According to r²SCAN+rVV10, Tl₃SeI (P6₃/mmc, No. 194) has an electron density of states mass of 0.47 m_e, an effective density of conduction states at 300 K of 8e+18 per cm³, a distance to the next conduction band of 0.92 eV, a hole mass of 0.54 m_e, a hole density of states mass of 1.5 m_e and an effective density of valence states at 300 K of 4.4e+19 per cm³.
According to r2SCAN, TiHg intermetallic (P4/mmm, No. 123) has a sizes of spin moments (with spin-orbit coupling, Ti) of 0.99 μB.
According to r2SCAN, LaNiAs2 (P4/nmm) has a volume of 20.5 Å³/atom.
According to r2SCAN, Sc₅MoRu₆ intermetallic (Immm, No. 71) has a permittivity at 633 nm (ε1) of 4.5 and a permittivity at 633 nm (ε2) of 24.
According to r2SCAN, Hg3(AsO4)2 (P21/c) has an electron density of states mass of 0.39 m_e, an effective density of conduction states at 300 K of 6.1e+18 per cm³, a distance to the next conduction band of 1.32 eV, a hole mass of 6.2 m_e, a hole density of states mass of 6.9 m_e and an effective density of valence states at 300 K of 4.5e+20 per cm³.
According to r2SCAN, Mg₂Cu₄Zn₃ intermetallic (C2/m, No. 12) has an interband ε2 (3 eV) of 13 and an interband ε2 (5 eV) of 4.2.
At the r2SCAN level, LaZnAl2 (Pnma) shows a unscreened plasma energy of free electrons of 3.61 eV, a least unscreened plasma energy over polarisations of 3.23 eV, a lowest plasmon of 12.85 eV, a sunlight absorbed by an opaque piece of 44 %, a daylight through a 10 nm film of 20 % and a width of hyperbolic range of 0.00 eV.
At the r²SCAN+U level, the magnesium vanadium oxide MgV₄O₁₀ (Pm, No. 6) shows an electron density of states mass of 6.2 m_e, an effective density of conduction states at 300 K of 3.8e+20 per cm³, a distance to the next conduction band of its spin of 0.04 eV, a hole mass of 11 m_e, a hole density of states mass of 14 m_e and an effective density of valence states at 300 K of 1.3e+21 per cm³.
At the r2SCAN level, PdPtSi (P-62m) shows a bulk modulus of 212 GPa.
At the r²SCAN+rVV10 level, RbCd4AsP2 (R-3m) shows an elastic constant (C11) of 94.9 GPa, an elastic constant (C12) of 38.0 GPa, an elastic constant (C13) of 23.4 GPa, an elastic constant (C33) of 62.8 GPa, an elastic constant (C44) of 21.0 GPa and an elastic constant (C14) of 3.7 GPa.
According to r2SCAN, Ca₆In₅Ga intermetallic (Cmmm, No. 65) has a field gradient Vzz (Ga) of 0.68 ×10²¹ V/m², a field gradient's asymmetry (Ga) of 0.12, a quadrupole coupling size (Ga) of 2.83 MHz and a highest NQR line (Ga) of 1.42 MHz.
At the r²SCAN shifted to the HSE06 gap level, Cs2Ba2PuO6 (C2/m) shows a theoretical onset above band gap of 0.00 eV, an onset of direct absorption at 10 per μm of 4.15 eV, a direct absorption at 589 nm of 0.00 per μm and an efficiency of an ideal solar cell 0.5 μm thick by direct absorption of 3.7 %.